First-principles data

low-density a-InGaZnO$_4$ model with ρ = 5.24 g·cm⁻³, In atom (neighbours O at 2.05, 2.10, 2.13, 2.18 and 2.19 Å; nearest metal Zn at 2.99 Å; 4.66 Å from the defect) at an O vacancy holding one H (charge 0; as H on metal; the missing O was bonded to 2 In and 1 Ga; nearest metals Ga at 1.9 Å, In at 2.3 Å, In at 2.4 Å, In at 2.9 Å and Ga at 3.2 Å) / r2SCAN meta-GGA (remark: a learned potential made the glass; this form is never the stable one in HSE06) / s-orbital spin population in the atom's PAW sphere: 0.004 electrons / p-orbital spin population in the atom's PAW sphere: 0.001 electrons / on-site d spin population (PAW sphere): 0.000 electrons
a-In–Ga–Zn–O with cation ratio In:Ga:Zn = 2:3:1, O atom (neighbours Ga at 1.95 Å (which has 5 O), In at 2.17 Å (4 O), In at 2.26 Å (5 O), In at 2.34 Å (6 O); 2.74 Å from the defect) at an O vacancy holding one H (charge 0; as H on metal; the missing O was bonded to 2 In and 2 Ga; nearest metals Ga at 2.0 Å, In at 2.1 Å, Ga at 2.2 Å, In at 2.2 Å and Zn at 3.4 Å) / r2SCAN meta-GGA (remark: a learned potential made the glass; it may ionize in a larger cell; this form is never the stable one in HSE06) / s-orbital spin population in the atom's PAW sphere: 0.007 electrons / p-orbital spin population in the atom's PAW sphere: 0.053 electrons